Task: estimate the DFT-r2SCAN result for Zn3GeS2Se2 (Cmmm).
Answer: theoretical density 5.568 g/cc, nearest-neighbor distance averaged over all atoms 2.597 angstrom, unit-cell parameter a 7.474 angstrom, lattice constant b 10.44 angstrom, unit-cell edge length c 3.751 angstrom and average distance from the Zn site to its 6 nearest neighbors 2.619 angstrom

Q: What does rVV10 give for WHfSe4 (P-3m1)?
A: The lowest zone-center optical phonon frequency (negative if imaginary) is 16.78 cm-1.

Task: estimate the DFT-PBEsol result for Ti3Ru2Cu (P4/mmm).
Answer: E_f -0.5 eV/atom

Q: What does rMS-RPBEl give for CoPtPd2Si5 (P3m1) (+1.5% uniaxial strain along [0001])?
A: The mean density of states in a window of roughly ±0.2 eV centred on EF is 0.348 states/eV per atom.

Q: What does DFT-r2SCAN give for In2C3P6 (Cmmm)?
A: The Debye temperature (elastic) is 187.0 K.

Q: What does DFT-HSE06 give for AuSr2P (R3m) (on the lattice of Ba2AuP)?
A: The elastic stiffness coefficient c13 is 1.56 GPa, the elastic stiffness coefficient c33 is 25.75 GPa, the elastic stiffness coefficient c44 is 1.80 GPa and the ν_VRH is 0.304.

Q: What does SOGGA11 give for Ni3Au3Ga2 (Pmmm)?
A: The E_f is -0.2 eV/atom.

Q: What does DFT-r2SCAN give for Ag2HgGeSeTe3 (Cm) (Cm order with 50% unlike pairs)?
A: The cell volume per atom is 31 Å3/atom.

Task: estimate the rSCAN result for SnGeSi4N8 (I-4).
Answer: cell volume per atom 11 Å3/atom

Q: What does DFT-PBEsol give for Pd8Zn2P (C2/m)?
A: The E_f is -0.4 eV/atom.

Q: What does DFT-PBEsol give for LiAu8 (I4/mmm) (remark: without LO-TO splitting)?
A: The highest phonon wavenumber at q = 0 (without LO–TO splitting) is 313 cm-1.

Task: estimate the r2SCAN0 result for Al2LuLaO6 (P4/mmm).
Answer: calculated band gap 5.8 eV

Task: estimate the PET-OMat-S (machine-learned potential) result for Bi5InBa2 (I4mm) (-2.4% uniaxial strain along [110]).
Answer: cell volume per atom 35 Å3/atom

Q: What does DFT-PBEsol give for Al2In3PSb4 (C2)?
A: The E_f is -0.1 eV/atom.

Task: estimate the B3LYP result for Sn3Hf2S4Se6 (P3m1).
Answer: calculated band gap 1.6 eV

Task: estimate the DFT-PBEsol result for Sr4GaSi3 (Pmm2) (-0.5% uniaxial strain along [001]).
Answer: cell volume per atom 28 Å3/atom